DFT results

Within rev-vdW-DF2, the band of the C-H stretch of CH3 bonded to C (one mode per cell) at the reacting site after the step Hf(NEtMe)4 → Hf(NEtMe)3* + NEtMe* on p(2×2) buckled-dimer reconstruction of clean Ge(100) (computational cell 1.3 nm² in area) (remark: not checked against measurements; the product may have lower forms) is found to have an infrared intensity (per cell, field normal to the surface) of 8.4 km/mol.

Within r2SCAN+rVV10, the band of the wag of SiH2 bonded to Ge and Si (mixed with the twist of SiH2 bonded to Ge and Si; one mode per cell) at the reacting site after the step Si2H6(g) → Si2H5* + H* (at the two atoms of one dimer (bare Si and bare Ge)) on clean Si(001)-2×1 (2.4 nm² cell) (remark: not checked against measurements; the product may have lower forms) is found to have an infrared intensity (per cell, field normal to the surface) of 2.1 km/mol.

Within GGA-PBEsol, the band of the antisymmetric C-H stretch of CH3 bonded to N (the 2nd highest in wavenumber of 3 such; 2 modes per cell) at the reacting site before the step O-H* + (O)2Hf(NEtMe)2* → (O)3Hf(NEtMe)* + HNEtMe (earlier: Hf(NEtMe)4 binds at O-H and loses NEtMe as HNEtMe, then the grafted group loses NEtMe as HNEtMe to another O-H) on a-SiO2 terminated by OH at an areal density of 4.1 nm⁻² (computational cell 1.5 nm² in area) (remark: not checked against measurements; one small patch, and a learned potential made the glass; rough, from few k-points) is found to have an infrared intensity (per cell, summed over both in-plane directions) of 30 km/mol.

The band of the symmetric N-H stretch of NH2 bonded to N and Rh (one mode per cell) at the reacting site after the step N2H4 → NHNH2* + H* (N2H4 dissociates at a bond to H) on clean Rh(111) (computational cell 1.0 nm² in area) was studied in r2SCAN+rVV10 (remark: not checked against measurements; the product may have lower forms), where its infrared intensity (per cell, field normal to the surface) equals 0.0 km/mol.

The band of the bend of CH bonded to two C and Ru (the 5th highest in wavenumber of 7 such; one mode per cell) at the reacting site after the step C5H5* → C5H4* + H* (earlier: Cp is adsorbed alone) on clean Ru(0001) (computational cell 1.0 nm² in area) was studied in rev-vdW-DF2 (remark: not checked against measurements; the product may have lower forms), where its infrared intensity (per cell, field normal to the surface) equals 0.0 km/mol.

Within GGA-PBEsol, the band of the bend of OH bonded to Ga (the lower in wavenumber of 2 such; one mode per cell) at the reacting site after the step O-H* + O-AlMe2* → (O)2AlMe* + CH4 (earlier: AlMe3 monomer binds at O-H and loses Me as CH4) on a-InGaZnO4 terminated by OH at an areal density of 6.9 nm⁻² (computational cell 1.2 nm² in area) (remark: not checked against measurements; one small patch, and a learned potential made the glass; another conformer than in r2SCAN+rVV10; the product may have lower forms) is found to have an infrared intensity (per cell, field normal to the surface) of 24 km/mol.

Within rev-vdW-DF2, the band of the symmetric Ti-F stretch of F bonded to three Ti (mixed with the motion of the slab's own bonds; the lower in wavenumber of 2 such; 11 modes per cell) on TiN(111), with a full layer of F in the places of the next N (computational cell 0.9 nm² in area) (remark: not checked against measurements; an idealized termination; less sure, as it couples to atoms that were held) is found to have an infrared intensity (per cell, field normal to the surface) of 0.0 km/mol.

Within GGA-PBEsol, the band of the bend of OH bonded to two Hf and Mo (the higher in wavenumber of 2 such; one mode per cell) at the reacting site before the step O-H* + O-MoO2Cl* → (O)2MoO2* + HCl (earlier: MoO2Cl2 binds at O-H and loses Cl as HCl) on hydroxylated monoclinic HfO2(001), with 7.6 bridging OH per nm² (1.1 nm² cell) (remark: not checked against measurements; rough, from few k-points) is found to have an infrared intensity (per cell, summed over both in-plane directions) of 100 km/mol.

Within GGA-PBEsol, the band of the umbrella of CH3 bonded to N (mixed with the antisymmetric deformation of CH3 bonded to N; 2 modes per cell) at the reacting site after the step SiMe3(NMe2) → SiMe3* + NMe2* on clean hexagonal La2O3(0001) (computational cell 1.2 nm² in area) (remark: not checked against measurements; the product may have lower forms) is found to have an infrared intensity (per cell, field normal to the surface) of 0.3 km/mol.

The band of the scissor of BH2 bonded to B and N (2 modes per cell) at the reacting site after the step N-H* + B2H6 → N-B2H5* + H2 on β-Si3N4(0001) with 6.0 NH2 and 6.0 NH per nm² (1.5 nm² cell) was studied in rev-vdW-DF2 (remark: not checked against measurements; the product may have lower forms), where its infrared intensity (per cell, field normal to the surface) equals 6.8 km/mol.

The band of the antisymmetric N-H stretch of weakly hydrogen-bonded NH2 bonded to Hf (one mode per cell) at the reacting site before the step N-H* + N-Hf(NH2)3* → (N)2Hf(NH2)2* + NH3 (earlier: HfCl4 binds at N-H and loses Cl as HCl, then NH3 replaces the grafted group's Cl with NH2, releasing HCl (three times)) on AlN(10-10), with one NH2 on each top Al and one H on each top N (0.9 nm² cell) was studied in r2SCAN+rVV10 (remark: not checked against measurements), where its infrared intensity (per cell, field normal to the surface) equals 3.6 km/mol.

Within GGA-PBEsol, the band of the skeletal bend at C bonded to three C and Ru (mixed with the C-C stretch of CH2 bonded to two C; rock of CH3 bonded to C; the higher in wavenumber of 2 such; one mode per cell) at the reacting site after the step O-H* + Ru(EtCp)2 → O-Ru(EtCp)* + EtCpH on hydroxylated α-Al2O3(0001) (15.3 bridging OH/nm²) (computational cell 1.4 nm² in area) (remark: not checked against measurements; the product may have lower forms; rough, from few k-points) is found to have an infrared intensity (per cell, summed over both in-plane directions) of 3.2 km/mol.

Within rev-vdW-DF2, the band of the rock of CH3 bonded to C (mixed with the twist of CH2 bonded to C and Ir; the higher in wavenumber of 2 such; one mode per cell) at the reacting site before the step Et* + H* → C2H6 (earlier: C2H6 dissociates at a bond to H) on clean Ir(111) (computational cell 1.0 nm² in area) (remark: not checked against measurements) is found to have an infrared intensity (per cell, field normal to the surface) of 0.0 km/mol.